Simulation summary

Si2GeSn [R3m] (+1.5% shear strain between [11-20] and [0001]) was studied in PW91, where its electronic DOS in a window of about ±0.2 eV centered on the Fermi energy equals 0.048 states/eV per atom, its ΔE vs. the undeformed cell equals 0.682 meV per atom and its τ equals 0.566 GPa.

Within PBEsol, monoclinic Co7Cu [C2/m, no. 12] (-1% strain applied along the [001] axis) is found to have an electronic DOS in a window of about ±0.2 eV centered on the Fermi energy of 1.089 states/eV per atom, an electron spin polarization in an energy window around EF of -71.85 %, a max. atomic spin moment ms of 1.666 μB, a ΔE vs. the undeformed cell of 0.679 meV per atom and an axial stress under uniaxial loading (tensile positive) of -1.688 GPa.